DFT results

Q: What does PET-OMAD-S (machine-learned potential) give for SnCuMgLi (F4̄3m)?
A: The average volume per atom is 16.2 Å^3/atom.

Q: What does r2SCAN give for Si₇C (Pmm2) (uniaxial [100] strain of -0.8%)?
A: The average volume per atom is 17.2 Å^3/atom.

Task: estimate the r2SCAN result for ZnMg₃O₄ (P6̄m2).
Answer: average volume per atom 11.0 Å^3/atom

Q: What does PET-MAD-S 1.6 (machine-learned potential) give for RbNS₃ (R3m)?
A: The average volume per atom is 26.5 Å^3/atom.

Task: estimate the HSE06 result for Mo₃N (P6₃22).
Answer: average volume per atom 12.9 Å^3/atom

Task: estimate the r2SCAN+rVV10 result for Mo₂NbSi₆ (C222) ((001) in-plane biaxial strain of +2%).
Answer: average volume per atom 14.1 Å^3/atom

Task: estimate the PET-MAD-S 1.6 (machine-learned potential) result for HfSiC₂ (P6₃mc) (at 5 GPa).
Answer: average volume per atom 12.7 Å^3/atom

Task: estimate the r2SCAN+rVV10 result for GeSb2Se4 (R-3m).
Answer: average volume per atom 25.7 Å^3/atom

Q: What does PBEsol give for AlIn₂BP₄ (Amm2)?
A: The average volume per atom is 20.2 Å^3/atom.

Task: estimate the rev-vdW-DF2 result for InNbTaC (P6̄m2).
Answer: average volume per atom 15.7 Å^3/atom

Q: What does PBEsol give for zinc metagermanate (Amm2) (uniaxial [010] strain of +0.8%)?
A: The average volume per atom is 14.3 Å^3/atom.

Q: What does SCAN give for W₃Ru₂C₂N₃ (P6̄m2)?
A: The average volume per atom is 10.1 Å^3/atom.

Task: estimate the SCAN+rVV10 result for Ag₄SSe (P4mm).
Answer: average volume per atom 22.6 Å^3/atom

Q: What does PBEsol give for SnNbHfC (P3̄m1)?
A: The average volume per atom is 16.2 Å^3/atom.

Task: estimate the PET-OMat-S (machine-learned potential) result for HfCaK₂S₄ (P2/m).
Answer: average volume per atom 25.0 Å^3/atom

Q: What does EAM (force field) give for Al₅Cu (C2/m)?
A: The average volume per atom is 15.9 Å^3/atom.

Task: estimate the PET-OMat-S (machine-learned potential) result for Al₄NiCuRh₆ (I4/mmm) ((100) in-plane biaxial strain of -1.5%).
Answer: average volume per atom 13.1 Å^3/atom

Q: What does r2SCAN give for Co₃TiB (Pm3̄m)?
A: The average volume per atom is 10.5 Å^3/atom.

Q: What does r2SCAN+rVV10 give for In₂S₂Te (R3m)?
A: The average volume per atom is 25.2 Å^3/atom.

Task: estimate the r2SCAN+rVV10 result for NiZrTi (I4mm).
Answer: average volume per atom 16.3 Å^3/atom

Task: estimate the TM result for GaInP₂ (R3m).
Answer: average volume per atom 22.7 Å^3/atom

Task: estimate the r2SCAN result for HgAg₂GeS₂Te₂ (C2) (uniaxial [010] strain of -3%).
Answer: average volume per atom 26.9 Å^3/atom

Task: estimate the HSE06+D3(BJ) result for SnGaAlI₆ (R3) (uniaxial [11̄00] strain of -0.5%).
Answer: average volume per atom 38.2 Å^3/atom

Task: estimate the MACE-MPA-0 (machine-learned potential) result for GaAlNP (R3m) (at 6 GPa).
Answer: average volume per atom 14.9 Å^3/atom